DFT results

GaNbC2 (space group R3m) | PBE | volume: 13.8 Å³/atom